Simulation summary

Formula & Space group & System & Functional & Surface energy [J/m2] \\
\hline
Co7Ge2 & C2/m & (001) surface & r2SCAN & 1.02 \\
barium palladium nitride (Ba$_{9}$Pd$_{6}$N$_{2}$) & No. 148 & (10$\bar{1}$1) facet & r2SCAN & 0.54 \\